Computed values

compound, space group, case, functional, remark, surface energy γ [J/m2]
Cu8Ge, I4/mmm, "(100) surface, 3.8 Å film", DFT (PBEsol), -, 1.83
ScInAl, P-6m2, "(11-20) surface, 9.3 Å film", N12-SX, doubtful: it includes the strain energy of another functional's geometry, 1.11
Si5CGe4, Cm, "(010) surface, 7.5 Å film", hybrid DFT (HSE06), doubtful: it includes the strain energy of another functional's geometry, 1.22
Cu2CdGeS4, I-42m, "(100) surface, 13.6 Å film", SG4, doubtful: it includes the strain energy of another functional's geometry, 0.77
Y₄AsTe₃ (100) surface, "I4/mmm, #139", t_film = 12.0 Å, hybrid DFT (HSE06), doubtful: it includes the strain energy of another functional's geometry, 0.41
Ag₃PSe₄ (100) surface, "Pmn2₁, #31", t_film = 11.8 Å, DFT (PBEsol), -, 0.28
Ca₆AuAg (100) surface, "I4/mmm, #139", t_film = 5.2 Å, DFT (r2SCAN), -, 0.54
YZrBi (100) surface, "I4/mmm, #139", t_film = 6.4 Å, HSE03+SOC, doubtful: it includes the strain energy of another functional's geometry, 1.26